Calculations on Fr2KYF6 [Fm-3m] with r2SCAN yield an energy offset between the first and second valence bands of 0.00 eV.

Calculations on Sc₆Sn₂CO [Fm3̄m] with r2SCAN yield an occupation n_3d per Sc atom of 1.9, a mean energy of the filled scandium 3d states measured from the Fermi level of -2.42 eV, an occupation n_5s per Sn atom of 1.4, a mean energy of the filled tin 5s states measured from the Fermi level of -8.43 eV, an occupation n_5p per Sn atom of 3.4 and a mean energy of the filled tin 5p states measured from the Fermi level of -3.05 eV.

Calculations on osmium diantimonide [Pnnm] with r2SCAN yield an effective mass of holes in the a direction of 0.39 m_e, a hole effective mass along [010] of 0.50 m_e and a hole effective mass along [001] of 0.82 m_e.

With r²SCAN+rVV10, we obtain for Pd₃CrTe₈ [C2/m] an occupation n_4d per Pd atom of 9.1, a mean energy of the filled palladium 4d states measured from the Fermi level of -3.82 eV, an occupation n_3d per Cr atom of 4.9, a mean energy of the filled chromium 3d states measured from the Fermi level of -2.15 eV, an occupation n_5s per Te atom of 1.9 and a mean energy of the filled tellurium 5s states measured from the Fermi level of -11.55 eV.

With r2SCAN, we obtain for Cu₃Ag [Pmmm] an occupation n_3d per Cu atom of 9.8, a mean energy of the filled copper 3d states measured from the Fermi level of -2.81 eV, an occupation n_4d per Ag atom of 9.8 and a mean energy of the filled silver 4d states measured from the Fermi level of -5.26 eV.

Calculations on K₂LiAsS₄ [Fddd] with r²SCAN+rVV10 yield a barycentre of the filled part of the S 3p band referenced to the valence band edge Ev of -1.76 eV.

With r²SCAN+rVV10, we obtain for SnI₂O₆F₂ [P2₁] an average atomic basin volume of tin from Bader analysis of 9.6 Å^3, an average atomic basin volume of iodine from Bader analysis of 15.2 Å^3, an average atomic basin volume of oxygen from Bader analysis of 15.2 Å^3 and an average atomic basin volume of fluorine from Bader analysis of 13.9 Å^3.

With r²SCAN+U, we obtain for Ru-1212 (Sr₂EuCu₂RuO₈) [P4/mmm] a magnetic moment of 0.00 Bohr magnetons per atom.

With r2SCAN, we obtain for Pd3Au13 [Amm2] an average atomic basin volume of palladium from Bader analysis of 15.4 Å^3 and an average atomic basin volume of gold from Bader analysis of 17.4 Å^3.

Calculations on Cs₃Tl₂InCl₆ [C2/m] with r²SCAN+rVV10 yield a hull distance of 76 meV per atom, an E_coh per atom of 3.15 eV/atom, a density of 4.31 g/cm³ and a formation energy with SOC of -1.654 eV/atom.

Calculations on RbGd2AgS4 [Cmcm] with r²SCAN+rVV10 yield a formation enthalpy of -1.83 eV/atom.

Calculations on Cs₃Ce₂SnS₆ [C2/m] with r²SCAN+rVV10 yield a density of states at the Fermi level of 0.90 per eV per atom.

With r²SCAN+U+rVV10, we obtain for RbTi₂Cl₇ [P2₁/m] a hull distance of 0.0 meV per atom and a density of 2.80 g/cm³.

With r²SCAN+rVV10, we obtain for ordered InSn₀.₅Ge₀.₅Br₃ [P4mm] a hole eff. mass (ab plane) of 0.11 m_e and a hole effective mass along [001] of 0.14 m_e.

Calculations on Ta5Ge3B [P63/mcm] with r2SCAN yield an optical absorption per unit volume of a small spherical particle in water between 400 and 700 nm of 13 μm²/μm³ and an optical absorption per unit volume of a small spherical particle in water between 700 and 1350 nm of 4.6 μm²/μm³.

With r2SCAN, we obtain for Pt3Bi2Te2 [C2/m] a partial DOS of Pt 5d states at EF per eV and Pt atom of 0.39, a partial DOS of Bi 6s states at EF per eV and Bi atom of 0.060, a partial DOS of Bi 6p states at EF per eV and Bi atom of 0.45, a partial DOS of Te 5s states at EF per eV and Te atom of 0.043 and a partial DOS of Te 5p states at EF per eV and Te atom of 0.54.

Calculations on C₄H₁₄F₄N₂O₂V [P1̄] with r²SCAN+rVV10 yield a nearest-neighbour bond length d(H–O) of 0.97 angstrom, a nearest-neighbour bond length d(N–H) of 1.03 angstrom, a nearest-neighbour bond length d(H–C) of 1.09 angstrom, a nearest-neighbour bond length d(H–F) of 1.57 angstrom and a nearest-neighbour bond length d(V–O) of 1.62 angstrom.

Calculations on TiNiPtIn [F4̄3m] with r2SCAN yield a formation enthalpy of -0.57 eV/atom.

Calculations on Sc₄Co₂RhZn [R3̄m] with r2SCAN yield a formation enthalpy of -0.50 eV/atom.

Calculations on ScZr₂Pd₃ [P4/mmm] with r2SCAN yield a partial DOS of Sc 3d states at EF per eV and Sc atom of 0.66, a partial DOS of Zr 4d states at EF per eV and Zr atom of 1.25 and a partial DOS of Pd 4d states at EF per eV and Pd atom of 0.27.

With r²SCAN+rVV10, we obtain for La₃AuTe₂ [C2/m] a 46 component of the elastic stiffness tensor in Voigt notation of 9.7 GPa.

With r²SCAN+rVV10, we obtain for AgCdGaTe₃ [Cm] a bulk modulus K of 46 GPa.

With r²SCAN+rVV10, we obtain for Sn₄SbTe₂Se [P2/m] an ε2 at 3 eV excluding the intraband (Drude) term of 14 and an ε2 at 5 eV excluding the intraband (Drude) term of 2.8.

Calculations on BaPd₄Si₄ [I4/m] with r2SCAN yield an average atomic basin volume of barium from Bader analysis of 26.5 Å^3, an average atomic basin volume of palladium from Bader analysis of 21.0 Å^3 and an average atomic basin volume of silicon from Bader analysis of 13.5 Å^3.